DFT results

crystal; symmetry; case; functional; remark; result
N₅Sc₄Zr; Immm, no. 71; -; r²SCAN; -; density of states within about 0.2 eV of the Fermi energy 0.141 states/eV per atom
As₃Fe₂Ti₄; -; thin (010)-oriented layer, about 11 Å thick ({10-10} on the underlying hexagonal axes); r²SCAN; -; "density of states within about 0.2 eV of the Fermi energy 0.580 states/eV per atom; DOS spin polarization near E_F -17.32 %; largest local spin magnetic moment μ_spin 2.748 μB"
YZrN2; P4/mmm; (110) surface, 7.0 Å film; TM; -; density of states within about 0.2 eV of the Fermi energy 0.201 states/eV per atom
MnIr2Co; I-4m2; -; mBEEF; -; "density of states within about 0.2 eV of the Fermi energy 1.026 states/eV per atom; mean carrier speed at the Fermi energy 3.208 10⁵ m/s; DOS spin polarization near E_F -4.18 %; largest local spin magnetic moment μ_spin 3.071 μB"
Ta2NbP; Cmcm; (010) surface, 9.6 Å film; r2SCAN+SOC; -; density of states within about 0.2 eV of the Fermi energy 0.728 states/eV per atom
(112̄0) hcp Sn surface; -; 10.1 Å film; GGA-PBEsol; doubtful; density of states within about 0.2 eV of the Fermi energy 0.586 states/eV per atom
Mg3La4Ge; P4/mmm; (110) surface, 5.6 Å film; GGA-PBEsol; -; density of states within about 0.2 eV of the Fermi energy 1.210 states/eV per atom
(101) Al₃CoPd₂ surface; P4/mmm, no. 123; 11.1 Å film; HSE; -; "density of states within about 0.2 eV of the Fermi energy 0.284 states/eV per atom; DOS spin polarization near E_F 4.07 %; largest local spin magnetic moment μ_spin 1.560 μB"
(100) CrTa₄ surface; I4/m, no. 87; 10.8 Å film; r2SCAN+rVV10; -; density of states within about 0.2 eV of the Fermi energy 1.052 states/eV per atom
MgMnP; P4/nmm, no. 129; -; DFT-LDA; -; "density of states within about 0.2 eV of the Fermi energy 0.453 states/eV per atom; DOS spin polarization near E_F 13.59 %; largest local spin magnetic moment μ_spin 1.957 μB"
(112̄0) CGeNbZr surface; P3̄m1, no. 164; 4.9 Å film; r2SCAN+rVV10; -; density of states within about 0.2 eV of the Fermi energy 0.703 states/eV per atom
(010) Mo₁₁Ti surface; Cmmm, no. 65; 19.9 Å film; HSE; -; density of states within about 0.2 eV of the Fermi energy 0.486 states/eV per atom